Simulation summary

r2SCAN+U predicts that monoclinic Li₂FeSnO₄ in C2/c has a calculated smallest valence-to-conduction band separation at the same k-point of 1.69 eV. an optimally tuned hybrid (PBE-based, with a spin-orbit correction) gives cubic RbPF₆ (rubidium hexafluorophosphate) in Pa3̄ a calculated lowest direct band gap minus fundamental band gap from the optimally tuned hybrid of 0.03 eV. r2SCAN gives LaMnCoSi2 in P4/nmm a V/N of 17.3 Å3/atom. r2SCAN+rVV10 gives orthorhombic Cu₂SiS₃ in Imm2 a ρ of 4.03 g/cm^3, a formation energy with respect to competing phases of 14 meV per atom and an atomization energy per atom of 4.26 eV/atom. As measured, Cu2SiS3 (tetragonal) has a density of 3.63 g/cm³ (300 K, low-temperature allotrope). r2SCAN predicts that orthorhombic Pb₄MnS₅ in Pmmn has a ρ of 6.57 g/cm^3, a formation energy with respect to competing phases of 39 meV per atom and an atomization energy per atom of 3.64 eV/atom. r2SCAN gives CuGe2P3 in Cc a V/N of 19.1 Å3/atom. r2SCAN+U predicts that tetragonal LiMn₃O₄ in I4̄2m has a magnetic moment of 0.00 μ_B/atom. PBE gives monoclinic AgHgInI₆ in C2 a magnetic moment of 0.00 μ_B/atom.